According to r2SCAN on r2SCAN+rVV10 geometries, a Cl atom (in Cl5W; bonded to W; Cl-W 2.37 Å) of reacted WCl6 (split into Cl5W (on Co and Si) and Cl (on Si)) on bare CoSi2(111), ending in a Si-Co-Si trilayer (coverage 0.91 per nm²) (remark: other products may be lower) has a Bader charge of Cl (ground state) of -0.51 e. At the r2SCAN on r2SCAN+rVV10 geometries level, a Cl atom (bonded to 3 Co of the surface) of the adsorbed product of the step SiCl4 → SiCl3* + Cl* on clean Co(0001) (surface coverage 1.19 nm⁻²) (remark: the product may have lower forms) shows a Bader charge of Cl (ground state) of -0.54 e, a Bader charge of Cl (with the core hole, counting its charge) of -0.04 e and an adsorbate's gain of Bader electrons with the core hole (which overstates the charge transfer) of 0.57. According to r2SCAN on r2SCAN+rVV10 geometries, a Cl atom (bonded to Ta, and to Ge of the surface) of intact adsorbed TaCl5 on bare Ge(100), with buckled dimers (p(2×2)) (coverage 0.78 per nm²) has a Bader charge of Cl (ground state) of -0.58 e, a Bader charge of Cl (with the core hole, counting its charge) of 0.01 e and an adsorbate's gain of Bader electrons with the core hole (which overstates the charge transfer) of 0.31. According to r2SCAN on r2SCAN+rVV10 geometries, a Cl atom (bonded to B, and to Hf of the surface) of intact adsorbed BCl3 on hydroxylated monoclinic HfO2(001) surface (7.6 bridging OH/nm²) (surface coverage 0.95 nm⁻²) has a Bader charge of Cl (ground state) of -0.68 e, a Bader charge of Cl (with the core hole, counting its charge) of 0.04 e and an adsorbate's gain of Bader electrons with the core hole (which overstates the charge transfer) of 0.17.